{"formula": "Sr2HgBr6", "sg": "P2_1/c, #14", "xc": "r2SCAN+rVV10", "average Bader volume of Sr [Å3]": 19.4, "average Bader volume of Hg [Å3]": 20.6, "average Bader volume of Br [Å3]": 35.6}
{"formula": "ThPdIn", "sg": "P-62m, #189", "xc": "DFT (r2SCAN)", "number of electrons in occupied 6d states per Th atom": 2.7, "normalized first moment of the occupied Th 6d projected density of states about EF [eV]": -2.45, "number of electrons in occupied 5f states per Th atom": 0.5, "normalized first moment of the occupied Th 5f projected density of states about EF [eV]": -1.79, "number of electrons in occupied 4d states per Pd atom": 9.1, "normalized first moment of the occupied Pd 4d projected density of states about EF [eV]": -3.74}
{"formula": "CsRb(NH2)2", "sg": "Pm", "xc": "r2SCAN+rVV10", "number of electrons in occupied 5p states per Cs atom": 5.9, "occupied Cs 5p band centre relative to the VBM [eV]": -8.05, "number of electrons in occupied 4p states per Rb atom": 6.0, "occupied Rb 4p band centre relative to the VBM [eV]": -10.86, "number of electrons in occupied 2p states per N atom": 4.5, "occupied N 2p band centre relative to the VBM [eV]": -2.42}
{"formula": "Ca2ZnIrO6", "sg": "C2/m, #12", "xc": "DFT (r2SCAN)", "stiffness coefficient c44 [GPa]": 45.7, "stiffness coefficient c55 [GPa]": 57.0, "stiffness coefficient c66 [GPa]": 31.5, "stiffness coefficient c15 [GPa]": -19.0, "stiffness coefficient c25 [GPa]": -7.3, "stiffness coefficient c35 [GPa]": -21.9}
{"formula": "CsRbSnSe2S", "sg": "C2/m", "xc": "r2SCAN+rVV10", "effective mass of electrons at an angle of 11° to [10−1] [m_0]": 0.41, "electron effective mass along the b axis [m_0]": 0.50, "effective mass of electrons at an angle of 12° to [101] [m_0]": 0.70}
{"formula": "Tl2AgScF6", "sg": "Fm-3m", "xc": "hybrid DFT (HSE06)", "theoretical Eg [eV]": 4.16}
{"formula": "Pb3O2(SO3)", "sg": "Cmc2_1, #36", "xc": "r2SCAN+rVV10", "Bader partial charge averaged over Pb sites [e]": 1.33, "Bader partial charge averaged over S sites [e]": 2.57, "Bader partial charge averaged over O sites [e]": -1.31}
{"formula": "Mg4Cu2Zn", "sg": "R-3m, #166", "xc": "DFT (r2SCAN)", "unscreened free-electron (Drude) plasma energy [eV]": 6.81, "lowest principal unscreened plasma frequency [eV]": 6.35, "lowest-energy plasmon [eV]": 11.54, "Q_LSP (−ε′/ε″) at 633 nm": 0.55, "solar-weighted absorptance of an optically thick sample [%]": 21, "luminous transmittance of a 10 nm thick film [%]": 17}